First-principles data

1. a shorted capacitor of polar (Pca21) ZrO2 (001) between NiAl(110) electrodes, 8 cation planes thick, CsCl-type NiAl strained to fit the film, abrupt single-domain model, polarization counted from cubic fluorite, planes counted from the interface that the polarization points away from: r2SCAN+rVV10 (remark: not checked against measurements; the electrode is strained by up to 7.8%; an electrode reconstructed) DOS at the Fermi level in cation layer 7 0.0092 per eV per cation, DOS at the Fermi level in cation layer 8 0.17 per eV per cation
2. the gas-phase reaction WCl(NMe2)5 → WCl(NMe2)4 + NMe2: PBE0-D3(BJ) W-L bond length in the reactant (L = leaving ligand, bound through N) 2.006 Å, cumulative Wiberg-Mayer bond order of the leaving ligand to the remaining fragment 0.92, relaxed force constant (1/compliance constant) of the scissile bond 294 N/m, net Bader charge on the leaving group in the reactant -0.40 e, vertical bond dissociation energy, electronic energy only 311 kJ mol⁻¹
3. trigonal Te, Cl in an interstitial position (Clᵢ): DD-RSH-CAM (remark: an unsure finite-size correction; a lower state may be missing; spin-orbit coupling matters here, and is left out; a charge may not be stable; this method missed its lab check) E(−/+) - E_VBM 0.38 eV, E_CBM - E(−/+) 0.06 eV
4. periclase (MgO), substitutional Sb on the Mg site (Sb(Mg)), charge +3: DFT-r2SCAN separation between the antimony atom and each of its 6 nearest oxygen atoms 1.99 Å, radial force constant kr between Sb and each of its 6 nearest O neighbours 12.2 eV/Å²
5. layered hexagonal Al₀.₆₇Sc₀.₃₃N alloyed with Ga (8.33% of the cation sublattice), flat layers imposed, clamped to the wurtzite phase's (0001) plane at 0% biaxial strain, one quasi-random Al28Sc16Ga4N48 cell: DFT (LDA) (remark: not checked against measurements) a-axis lattice parameter 3.248 Å, lattice parameter c 4.448 Å
6. the gas-phase dissociative electron attachment e⁻ + HfCl3(OH) → HfCl3 + OH⁻: r2SCAN-D4//ωB97X-D3(BJ) (remark: not checked against measurements) reaction threshold energy from thermochemistry at 0 K 4.06 eV
7. Si₄O₅N₂/Si(001) interface, Si atom (bonded to 1 O at 1.64 Å and 3 Si at 2.31 to 2.36 Å; bonded to the added O; 2.1 Å into the Si from the interface) at interstitial O (charge 0; 0.9 Å into the Si from the interface) in a stack: PBEsol ΔSCF on HSE06 geometries (remark: atoms' shifts narrowly missed their lab check; one small model of the interface; the frozen core made Si's shifts 12% too large in test molecules) ΔEB(Si 2p) relative to the same atom in the defect-free system 0.66 eV, initial-state Si 2p binding energy shift relative to the same atom in the defect-free structure 0.36 eV, ΔEB^final(Si 2p), screening term only, vs. the same atom without the defect 0.30 eV
8. Rh(acac)(CO)2 adsorbed on Rh(111) precovered with 10.2 Si per nm², 1.57 nm² cell, acac: acetylacetonate: optB88-vdW//rev-vdW-DF2 (remark: the same calculation in rev-vdW-DF2 missed its lab check on clean surfaces) adsorption energy, with more negative values meaning stronger binding -3.03 eV
9. otherwise H-covered Si(001) with a (2×1) reconstruction, reaction GeH3* → GeH* + H2(g) (elimination from an adsorbed fragment; the group's H leaves with one of its own H atoms) at the two atoms of one dimer (Ge-GeH3 and Ge-H), 2.36 nm² cell: rev-vdW-DF2//r2SCAN+rVV10 (remark: not checked against measurements; a lower path may exist) barrier height 1.70 eV, backward barrier from the adsorbed products 0.56 eV
10. polar orthorhombic Hf₀.₅Zr₀.₅O₂ (Pca2₁) with N on 9.38% of anion sites, charge-compensated by vacancies on 4.69% of O sites, stress-free, one quasi-random Hf16Zr16O55N6 cell: r2SCAN+rVV10 (remark: a more distorted form of the stress-free polar phase is lower) average Bader charge per Hf atom 2.70 e, average Bader charge per Zr atom 2.63 e, average Bader charge per O atom -1.36 e, average Bader charge per N atom -1.74 e
11. the gas-phase ion-pair formation e⁻ + 4-MeC6H4NH2 → C6H6N⁺ (SMILES Nc1cc[c]cc1) + CH3⁻ + e⁻, parent molecule: 4-methylaniline: ωB97M-V//ωB97X-D3(BJ) (remark: not checked against measurements) reaction threshold energy from thermochemistry at 0 K 11.97 eV
12. aqueous reaction Si(OH)₃-NHSiH₃ + F⁻ (Si–N cleavage, SiN_x cluster model), no further explicit waters, etchant at 1 mol/L, associative path: ωB97M-V/C-PCM//B3LYP-D4 (remark: this method missed its lab check; the change with temperature is unreliable; with so few waters the separated reactants lie too high, so the etchant seems too reactive; ωB97M-V's Si-N barriers are far below those from measured etch rates) log₁₀(k_TST/s⁻¹) per bond (80 °C, [etchant] = 1 M) 2.2